r²SCAN run on Ge (Fd-3m) with Sn on 3.12% of the Ge sites (1.4×10²¹ cm⁻³), periodic array of neutral dopants, at the undoped r2SCAN lattice, no spin-orbit coupling, conduction band edge taken at L (remark: the same calculation in HSE06 missed its lab check; the band edge that is followed isn't the host's outermost in this method) finished: theoretical doping-induced change in the separation of the host-like conduction and valence band edges = -0.002 eV
PBEsol ΔSCF on HSE06 geometries run on monoclinic HfO2(001)/amorphous SiO2 stack, O atom (bonded to 1 Si at 1.65 Å and 2 Hf at 2.09 to 2.12 Å; 2.4 Å from the defect's centre; 0.2 Å into the monoclinic HfO2 from the interface) at an O vacancy (charge 0; 2.6 Å into the monoclinic HfO2 from the interface) in a stack (remark: atoms' shifts narrowly missed their lab check; one small model of the interface) finished: O 1s binding energy shift with respect to the same atom without the defect = 0.09 eV, initial-state component of the O 1s CLS vs. the same atom in the defect-free cell = 0.26 eV, screening part of the defect-induced O 1s core-level shift (same atom, with vs. without the defect) = -0.17 eV
r²SCAN+rVV10 run on SiMe3(NMe2) adsorbed on Ge(100)-(2×1), with one H on each dimer atom, molecular adsorption, coverage 0.78 nm⁻² finished: distortion energy of the surface on adsorption = 0.00 eV, energy cost of distorting the adsorbate from its free geometry to its adsorbed geometry = 0.02 eV, E_int between the deformed adsorbate and surface = -0.49 eV, non-local van der Waals contribution to the adsorption energy = -0.35 eV
PBEsol ΔSCF on r²SCAN+rVV10 geometries run on dried amorphous SiO2, with strained, exposed Si and 1.4 free OH per nm², O atom (bonded to H and C; accepting an H bond from O, donating an H bond to O) of intact adsorbed acetylacetone (enol), coverage 0.69 per nm² (remark: its lab check passed, but had no case like this; one small patch, and a learned potential made the glass; the surface is metastable, as it has a lower form; at best metastable, as a reacted form is lower) finished: binding energy Eb of the oxygen 1s level with respect to the vacuum level of the surface without adsorbates (calibrated to one measured line) = 539.55 eV, oxygen 1s core-electron binding energy shift (ΔCEBE) from the same level in the substrate = 1.38 eV
LAK on r²SCAN geometries run on a-InGaZnO (In:Ga:Zn = 1:4:1), O atom (bonded to 1 Ga and 3 Zn at 1.89 to 2.12 Å), defect-free, melt-quenched sample 1 (remark: such values missed their lab check; a learned potential made the glass) finished: ¹⁷O quadrupolar coupling constant C_Q = -1.73 MHz
PBE0-D3(BJ)//ωB97X-D3(BJ) run on ion-pair production in the gas phase (e + Ti(SH)4 → Ti(SH)3⁺ + SH⁻ + e) (remark: not checked against measurements) finished: Eth (thermochemical, 0 K) = 8.64 eV
PBE0-D3(BJ)/SMD//B3LYP-D4 run on F⁻-mediated splitting of Ge(OH)3-SnH3 (GeSn model cluster) at its Ge–Sn bond under aqueous conditions, with 3 extra explicit water molecules and 1 M etchant, via an associative route (remark: this method missed its lab check) finished: free energy of the pre-reaction complex with respect to the isolated reactants at 25 °C = 25.8 kJ mol⁻¹, ΔG of TS1 for Ge-F bond formation at 25 °C with respect to the separate reactants = 48.2 kJ mol⁻¹, G(first intermediate, adduct) − G(separated reactants) at 25 °C = 41.4 kJ mol⁻¹, Gibbs free energy of TS2 (Ge–Sn bond cleavage) relative to the separated reactants at 25 °C = 93.0 kJ mol⁻¹, Gibbs free energy of the second intermediate (bond cleaved, new group on the central atom) relative to the separated reactants at 25 °C = 86.2 kJ mol⁻¹, ΔG‡ for Ge-O bond formation via TS3 measured from the separated reactants at 25 °C = 98.8 kJ mol⁻¹
DD-PBE0 run on amorphous gallium zinc oxide (1:5 Ga:Zn) with one O replaced by Cl, O site originally coordinated by two Ga at 1.82 and 1.84 Å and one Zn at 1.98 Å (remark: a learned potential made the glass; not checked against measurements; one site in one model; the ion has left its site, so it's more like an interstitial near a neutral vacancy) finished: (1+/1-) CTL below the CBM = 0.65 eV
B3LYP-D4/C-PCM run on intermediate in the aqueous cleavage of the Ge-H bond of GeH(SiH3)F-H (a cluster model of SiGe) by HF2⁻, 3 further explicit waters, etchant at 1 mol/L, associative path; at this point: adduct finished: Ge(central)–H(leaving) bond length = 1.534 angstrom
r²SCAN+rVV10 run on rs-MgO (16-f.u. supercell, 4 Mg replaced with Be), (111) thin film with +2% in-plane biaxial strain, single quasirandom configuration, P1 space group (remark: not checked against measurements; for one orientation of the dopants) finished: mean distance between beryllium and its coordinating neighbours = 1.594 angstrom, d_min of Be bonds = 1.544 angstrom, effective CN of Be atoms = 2.9, maximum beryllium offset with respect to its site in the ideal structure = 1.03 angstrom, mean distance between magnesium and its coordinating neighbours = 2.099 angstrom, d_min of Mg bonds = 1.974 angstrom
LAK on r²SCAN geometries run on amorphous oxide of Ga and Zn in the atomic ratio 2:1, Ga atom (neighbours O at 1.82, 1.87 and 1.89 Å; H at 1.57 Å; nearest metal Ga at 2.85 Å; 1.57 Å from the defect) at an O vacancy holding one H (charge +1; as H on metal; the missing O was bonded to 2 Ga and 1 Zn; nearest metals Ga at 1.8 Å, Zn at 2.0 Å, Ga at 2.5 Å, Zn at 3.1 Å and Ga at 3.3 Å) (remark: such values missed their lab check; a learned potential made the glass) finished: C_Q (e²qQ/h) of ⁷¹Ga = 21.1 MHz, quadrupolar asymmetry = 0.70
DD-r²SCAN run on wurtzite ZnO (P63mc), interstitial N, net spin 0 μB at charge +3 and 1 μB at charge +2 (remark: the same atoms are lower as another defect; one charge is never the lowest (negative U); such values missed their lab check) finished: Eem for electron capture at q = +3 (vertical, if radiative) = 0.75 eV, vertical absorption energy for exciting a valence band electron to the defect at charge +3 = 2.60 eV
r²SCAN run on LuAl (Pbcm), r2SCAN structure, axes c < a < b finished: areal ballistic conductance for transport normal to the (111) plane = 0.351 ×10¹⁵ S/m²
ωB97M-V//ωB97X-D3(BJ) run on gaseous n-C3F7, name: heptafluoropropyl radical finished: cation energy change on optimisation from the neutral molecule's geometry = -1.24 eV, negative-ion energy change on relaxing from the neutral's geometry = -0.97 eV
ωB97M-V//ωB97X-D3(BJ) run on the gas-phase dissociative ionization e⁻ + GeH2Et → GeH2⁺ (as loosely held pieces) + C2H5 + 2 e⁻ (remark: not checked against measurements) finished: Eth (thermochemical, 0 K) = 10.67 eV
r²SCAN run on metal-insulator-metal stack of amorphous HfO2 and amorphous SiO2 with TiN(001) electrodes (oxygen excess of 1.7 nm⁻²), added Al atom (bonded to 1 O at 1.86 Å and 5 N at 2.02 to 2.10 Å; in the electrode's outer plane against the amorphous HfO2) at Al on Ti's site (in the electrode's outer plane against the amorphous HfO2) in a stack (remark: one small model of the interface) finished: net atomic charge of Al from Bader analysis of the ground state = 2.55 e
ωB97M-V//ωB97X-D3(BJ) run on gaseous CoS2, name: cobalt disulfide (remark: the doublet is spin-contaminated, so the true gap may differ much; a ground state's spin is unsure) finished: electronic energy difference, doublet minus sextet = -0.06 eV
harmonic transition-state theory on optB88-vdW//rev-vdW-DF2 run on splitting of adsorbed cyclo[CH(SiI)CHCHCHCH] into adsorbed Cp and adsorbed SiI on the Co/Si-terminated (100) facet of CoSi (remark: the same calculation in rev-vdW-DF2 missed its lab check on barriers) finished: log10(k1/s⁻¹), forward step, T = 200 °C = 5.9, log10(k1/s⁻¹), forward step, T = 300 °C = 7.4, log10(k1/s⁻¹), forward step, T = 400 °C = 8.4, log10 of the site-normalized backward rate constant in s⁻¹ at unit coverages, 300 °C = 6.5
GGA-PBEsol run on single Rh adatom at an Ge-substituted B-type step of Rh(111), with every second edge atom replaced by Ge (remark: the same calculation in r2SCAN+rVV10 missed its lab check on metal adatoms; the added element's arrangement is assumed; one such structure, met by chance) finished: adsorption energy relative to the gas-phase atom after incorporation into or restructuring of the surface = -6.537 eV
HSE06 on r²SCAN+rVV10 geometries run on P42/nmc tetragonal Hf0.5Zr0.5O2, Ga on 6.25% of cation sites, compensating O vacancies on 1.56% of O sites, on a (001) polar-phase template at 0% epitaxial strain, in its own energetically favored orientation, one Hf15Zr15Ga2O63 quasirandom configuration (remark: not checked against measurements; the tetragonal cell is distorted, and is tetragonal only on average) finished: top of the occupied states relative to that of the polar orthorhombic Pca2_1 film, anion-aligned = -0.12 eV, anion-aligned conduction band edge, with the polar Pca21 film's conduction band edge as zero = 0.49 eV
r²SCAN with spin–orbit coupling + Boltzmann transport with a constant relaxation time run on LaIr3B2 (P6/mmm), r2SCAN lattice parameters and atomic positions (remark: the same calculation in r2SCAN missed its lab check on Hall coefficients for a constant mean free path; so anisotropic that a polycrystal's value can lie far from the mean) finished: ordinary RH at 295 K (H ∥ a, low-field limit, negative if electron-like) = 6.36 ×10⁻¹⁰ m³/C, initial slope dρ_H/dB of the ordinary Hall resistivity at 295 K for B ∥ c (negative if electron-like) = 7.34 ×10⁻¹⁰ m³/C, orientationally averaged weak-field ordinary Hall coefficient at 295 K = 6.69 ×10⁻¹⁰ m³/C
r²SCAN with spin–orbit coupling + Boltzmann transport with a constant relaxation time run on ScOsGe (P-62m), r2SCAN lattice parameters and atomic positions (remark: the same calculation in r2SCAN missed its lab check on Hall coefficients for a constant mean free path; a component's sign depends on the scattering that is assumed; may not be converged; so anisotropic that a polycrystal's value can lie far from the mean; numerically unsure, as it hardly conducts in one direction) finished: ordinary RH at 295 K (H ∥ a, low-field limit, negative if electron-like) = 9.26 ×10⁻¹⁰ m³/C, initial slope dρ_H/dB of the ordinary Hall resistivity at 295 K for B ∥ c (negative if electron-like) = 60.5 ×10⁻¹⁰ m³/C, orientationally averaged weak-field ordinary Hall coefficient at 295 K = 26.3 ×10⁻¹⁰ m³/C
RPBE//r²SCAN+rVV10 run on α-Al2O3(0001) following HCl adsorption on the bare surface to θ = 10.2 nm⁻², removal of one surface atom as H2O(g), surface unit cell of 1.37 nm² (remark: not checked against measurements; a rebuilt layer, which a real surface needn't reach; an upper bound) finished: removal energy at the easiest site found, with any ligands taken from the surface = 1.03 eV
ωB97M-V/SMD//B3LYP-D4 with no outer waters run on ZrCl(H2O)7³⁺ (aq), CN 8 dodecahedron, mult. = 1 finished: E(HOMO) = -11.206 eV, LUMO energy (may be a diffuse state) = -0.223 eV, implicit solvation energy = -1944.3 kJ mol⁻¹, dipole moment relative to the centre of mass = 17.39 D
r²SCAN+rVV10 on r²SCAN geometries run on extra Zn atom in amorphous SiOₓ with x = 1.75, εF = Eg/2, referenced to the VBM (remark: not checked against measurements; the glass is a bond-switching model; no lower charge was tried) finished: charge state with the lowest formation energy = 0.00 e
HSE06-D3//r²SCAN+rVV10 run on NO adsorbed on NH2/NH3-terminated AlN(0001), 3 NH2 and 1 NH3 per 4 top Al atoms, molecular adsorption, coverage 1.00 nm⁻² (remark: not checked against measurements; the slab has an unscreened polarization field) finished: adsorption energy (negative if bound) = -0.14 eV
vdW-DF2 run on acetone adsorbed on Ru(0001), with a quarter layer of O in hcp hollows (2×2), coverage 0.99 per nm², intact (remark: not checked against measurements) finished: adsorption energy (negative if bound) = -0.87 eV
ωB97M(2)//PBE0-D3(BJ) run on gas-phase reaction AlCl2(OEt) → AlCl2(OH) + C2H4 (remark: not checked against measurements) finished: ΔH_rxn at 298 K = 54.4 kJ mol⁻¹
scalar-relativistic r²SCAN run on an isolated pair of neutral Zn and Sn atoms, lowest electronic state found, positive if the Sn end is positive finished: dipole moment with the atoms 1.3 Å apart = 0.07 D, dipole moment with the atoms 1.4 Å apart = -0.17 D, dipole moment with the atoms 1.5 Å apart = -0.40 D, dipole moment with the atoms 1.6 Å apart = -0.60 D, dipole moment with the atoms 1.8 Å apart = -0.92 D, dipole moment with the atoms 2 Å apart = -1.16 D
HSE06 on r²SCAN geometries run on amorphous In-Ga-Zn oxide (In:Ga:Zn = 1:3:2), O atom (bonded to 3 Ga; 2.78 Å from the defect) at an O vacancy holding one H (charge -1; as H on metal; the missing O was bonded to 3 Ga; nearest metals Ga at 1.6 Å, Ga at 1.8 Å, Ga at 2.1 Å, Ga at 3.4 Å and Ga at 3.6 Å) (remark: such values missed their lab check; a learned potential made the glass; metals trap two of the electrons, and in HSE06 such forms are almost never as stable as charge +1) finished: ¹⁷O quadrupolar coupling constant C_Q = 4.89 MHz
HSE06 on r²SCAN geometries run on amorphous InGaZnO4 of low density (4.75 g/cm³), O atom (neighbours Ga at 1.79 Å (which has 4 O), Ga at 1.80 Å (3 O); 2.81 Å from the defect) at an O vacancy holding one H (charge -1; as H on metal; the missing O was bonded to 2 In, 1 Ga and 1 Zn; nearest metals Ga at 1.7 Å, Zn at 2.6 Å, In at 2.6 Å, In at 3.0 Å and Zn at 3.4 Å) (remark: such values missed their lab check; a learned potential made the glass; it may ionize in a larger cell; metals trap two of the electrons, and in HSE06 such forms are almost never as stable as charge +1; includes a lasting rearrangement of the glass) finished: ¹⁷O quadrupolar coupling constant C_Q = -6.69 MHz, quadrupolar asymmetry = 0.61
PW6B95-D3(BJ)//ωB97X-D3(BJ) run on the reactant complex of the gas-phase oxidative addition Ir(C2H4)Cp + CH3OH → IrH(C2H4)(CH3O)Cp, singlet (remark: not checked against measurements) finished: enthalpy relative to the separated reactants at 298 K = -64.6 kJ mol⁻¹